Within r²SCAN, neutral Vac_O (site 6 of 6) in Ag1 Lu1 O12 V4 (P-1, #2) (36-atom simulation cell, with respect to the elemental phases) (remark: doubtful: it includes the strain energy of another functional's geometry) is found to have a formation energy of 3.87 eV.
Al3 Ni2 Pt1 (Cmmm, #65) was studied in PBE, where its calculated band gap Eg equals 0.00 eV.